Calculated properties

zinc blende SiC, arsenic in an interstitial position; r2SCAN with HSE06 band edges (remark: a lower state may be missing; the guest may have taken a host atom's site; a further charge may be stable); highest thermodynamically stable charge state: 5 e
2H-WSe2 (P63/mmc), I on Se's site; HSE06 (remark: a further charge may be stable; this method missed its lab check); highest thermodynamically stable charge state: 1 e; lowest stable defect charge state: 0.00 e
2H-MoTe2 (P63/mmc), tantalum at the molybdenum position; r2SCAN+rVV10 with HSE06 band edges (remark: this method missed its lab check); highest thermodynamically stable charge state: 0.00 e; lowest stable defect charge state: -1 e
baddeleyite-type HfO2, phosphorus at the hafnium position; r2SCAN with HSE06 band edges (remark: this method missed its lab check); highest thermodynamically stable charge state: 1 e; lowest stable defect charge state: -1 e